Simulation summary

Compound; Space group; Case; Method; Remark; Result
NiPd6Sn; P4/mmm; -; r2SCAN with spin–orbit coupling; -; "magnetic anisotropy constant K 0.098 MJ/m³; MAE 0.074 meV per magnetic atom"
CaIrF6; R-3; 193Ir Mössbauer spectrum; r2SCAN meta-GGA; -; "Mössbauer quadrupole splitting of iridium 7.10 mm/s; electric field gradient (EFG) Vzz at iridium nuclei 46.0 ×10²¹ V/m²; iridium electric field gradient (EFG) asymmetry parameter 0.00"
Sr3YIrO6; R-3c; -; r2SCAN meta-GGA; -; "electric field gradient (EFG) Vzz at iridium nuclei 5.46 ×10²¹ V/m²; iridium electric field gradient (EFG) asymmetry parameter 0.00; unsigned quadrupole coupling constant (QCC) of Ir 108 MHz; highest-frequency Ir NQR line 53.9 MHz"
K2Pr2IrO7; R-3c; -; r2SCAN meta-GGA; -; "electric field gradient (EFG) Vzz at iridium nuclei 5.42 ×10²¹ V/m²; iridium electric field gradient (EFG) asymmetry parameter 0.03"
CaYCuTe2Se; Cmcm; -; r2SCAN with spin–orbit coupling; The undoped crystal's own electrons and holes change the coefficient by 10 μV/K or more up to 10¹⁹ per cm³ at 900 K, and the second set's often at heavier doping and lower temperature too. Those values hang on the gap, and on giving electrons and holes the same relaxation time. r2SCAN usually makes a gap too narrow. HSE06 gives these bands a gap of 1.01 eV; undoped Seebeck coefficient at 300 K in the density-of-states scattering model 468 uV/K
CaGaGe; P63/mmc; electrons; r2SCAN with spin–orbit coupling; The undoped crystal's own electrons and holes change the coefficient by 10 μV/K or more up to 10²¹ per cm³ at 300 K, up to 10²¹ at 600 K and up to 10²¹ at 900 K, and the second set's often at heavier doping and lower temperature too. Those values hang on the overlap, and on giving electrons and holes the same relaxation time. r2SCAN can close a real gap. HSE06 gives these bands no gap; "Seebeck coefficient S at T = 300 K and doping concentration 1e+18 cm⁻³ -18 uV/K; Seebeck coefficient S at T = 300 K and doping concentration 1e+19 cm⁻³ -18 uV/K"
Rb3MnIn3Br8; R-3m; -; r2SCAN with spin–orbit coupling; -; magnetic anisotropy constant K -0.0018 MJ/m³
Sc2MnAl; P4/mmm; -; r2SCAN with spin–orbit coupling; -; "orbital magnetic moment of manganese with spins along c 0.012 μ_B; m_orb(Mn) for M ∥ a 0.011 μ_B"
Sb2Se3; C2/m; antimony monovacancy (V_Sb), site 4i at 0.11 0 0.45; HSE06 hybrid DFT; -; "(3−/+) defect level above the top of the valence band 0.31 eV; (3−/+) defect level below the bottom of the conduction band 0.52 eV"
V3Mn3Si2; R32; -; r2SCAN with spin–orbit coupling; -; "magnetic anisotropy constant K -0.13 MJ/m³; MAE -0.013 meV per magnetic atom"
HfTiNbAu; P4mm; 197Au Mössbauer spectrum; r2SCAN meta-GGA; -; "Mössbauer quadrupole splitting of gold -3.00 mm/s; electric field gradient (EFG) Vzz at gold nuclei -28.3 ×10²¹ V/m²; gold electric field gradient (EFG) asymmetry parameter 0.00"
Y12Pd6In; Im-3; -; r2SCAN meta-GGA; -; electron count per formula unit in the interstitial region 0.54
Ge4Se3S; Pmn21; selenium monovacancy (V_Se), site 4b at 0.25 0.27 0.95; HSE06 hybrid DFT; "further charges may be stable; By its imaginary polar vibration the perfect crystal would distort at 0 K, and these numbers are for the undistorted form"; "(0/2+) defect level above the top of the valence band 0.37 eV; (0/2+) defect level below the bottom of the conduction band 0.80 eV"
K3Na2HgF9; P-3m1; -; r2SCAN meta-GGA; -; "electric field gradient (EFG) Vzz at mercury nuclei -3.75 ×10²¹ V/m²; mercury electric field gradient (EFG) asymmetry parameter 0.00"
Mn4SnTe8; R-3m; -; r2SCAN with spin–orbit coupling; -; "magnetic anisotropy constant K -0.24 MJ/m³; MAE -0.14 meV per magnetic atom"
CoIr3; Pm-3m; -; r2SCAN with spin–orbit coupling; -; "magnetic anisotropy constant K 7.65 MJ/m³; MAE 2.6 meV per magnetic atom"
SrPtAl2; Cmcm; -; r2SCAN meta-GGA; -; "electric field gradient (EFG) Vzz at platinum nuclei 20.5 ×10²¹ V/m²; platinum electric field gradient (EFG) asymmetry parameter 0.24"
Lu2ZrO5; Cmcm; niobium-for-zirconium substitution (Nb_Zr); r2SCAN with HSE06 band edges; -; unpaired electron count at charge -2 1
Ba(IO3)2; C2/c; holes; HSE06 with spin–orbit coupling; -; "Seebeck coefficient S at T = 600 K and doping concentration 1e+18 cm⁻³ 738 uV/K; Seebeck coefficient S at T = 600 K and doping concentration 1e+19 cm⁻³ 540 uV/K; Seebeck coefficient S at T = 600 K and doping concentration 1e+20 cm⁻³ 343 uV/K; Seebeck coefficient S at T = 600 K and doping concentration 1e+21 cm⁻³ 155 uV/K"
Cu(110) [Fm-3m] on Bi12GeO20(110) [I23]; -; -; r2SCAN+rVV10 with HSE06 band edges; this method failed a lab check: a barrier's change between two metals on one substrate; electron injection barrier 0.89 eV
Ni14GaAs; P4/mmm; -; r2SCAN with spin–orbit coupling; -; "magnetic anisotropy constant K -0.075 MJ/m³; MAE -0.0068 meV per magnetic atom"
Ba4La3F17; P1; Ba on La's site, site 1a at 0.34 0.21 0.91, in the growth that favours it most; r2SCAN with HSE06 band edges; "further charges may be stable; Its formation energy is below zero at every Fermi level, so either the crystal takes up this defect in bulk, or a competing phase that would limit it isn't listed"; defect formation enthalpy with the Fermi energy at midgap -1.92 eV
Y4CAs; C2/c; -; r2SCAN+rVV10; -; "plasma energy ħω_p 1.18 eV; rms Fermi velocity ⟨v_F²⟩^(1/2) 1.78 ×10⁵ m/s; electrical resistivity times electron MFP 66.7 ×10⁻¹⁶ Ω m²; smallest intraband plasma frequency 0.87 eV; Drude plasma energy (maximum over directions) 1.35 eV; product of resistivity and electron mean free path along the most favourable axis 53.8 ×10⁻¹⁶ Ω m²"
CrRu2Ir5; Fmm2; -; r2SCAN meta-GGA; -; "electric field gradient (EFG) Vzz at ruthenium nuclei -0.84 ×10²¹ V/m²; ruthenium electric field gradient (EFG) asymmetry parameter 0.15"